Simulation summary

the gas-phase protolysis Sc(acac)3 + HI → Sc(acac)2I + Hacac, Hacac: acetylacetone (enol), acac: acetylacetonate
functional: ωB97X-D3(BJ)
change in entropy from reactants to products at 298 K and 1 bar: 37.9 J/(mol K)
zero-point vibrational energy contribution to the heat of reaction: 15.8 kJ/mol

gas-phase protolysis MoH2(EtCp)2 + CH3OH → MoH2(CH3O)(EtCp) + EtCpH, EtCpH: 1-ethylcyclopentadiene
functional: ωB97X-D3(BJ)
change in entropy from reactants to products at 298 K and 1 bar: 46.3 J/(mol K)
zero-point vibrational energy contribution to the heat of reaction: -5.9 kJ/mol

gas-phase reaction NbF5 + CH3SH → Nb(CH3S)F4 + HF
functional: ωB97X-D3(BJ)
change in entropy from reactants to products at 298 K and 1 bar: -12.0 J/(mol K)
zero-point vibrational energy contribution to the heat of reaction: 0.5 kJ/mol

the gas-phase oxidative addition Co(CH2CHCH2)(CO)2 + CH3CH2I → Co(CH2CHCH2)(C2H5)I(CO)2
functional: ωB97X-D3(BJ)
remark: the path may end in a higher isomer of the product
change in entropy from reactants to products at 298 K and 1 bar: -193.6 J/(mol K)
zero-point vibrational energy contribution to the heat of reaction: 8.5 kJ/mol